First-principles data

1. amorphous SiO2 with 4.1 OH per nm², reaction O-H* + CCTBA → O-Co2(CO)6(C6H10·H)* (CCTBA = dicobalt hexacarbonyl tert-butylacetylene), 1.45 nm² cell, gas at 10 Pa: transition-state theory on rev-vdW-DF2//r2SCAN+rVV10 (remark: this method missed its lab check on sticking probabilities; one patch of a glass that a learned potential made; the adsorbed and transition states count from slightly different forms of the surface; the product can fall back, so it assumes a further step that takes 1 s; the reference surface relaxed to a lower form; the slab has a lower form; with estimated vibrations) log10 of the net rate per site in s⁻¹ at 150 °C, ignoring competing reactions -13.7, log10 of the net rate per site in s⁻¹ at 250 °C, ignoring competing reactions -14.2, log10 of the net rate per site in s⁻¹ at 350 °C, ignoring competing reactions -14.6, log10 of the net rate per site in s⁻¹ at 450 °C, ignoring competing reactions -14.8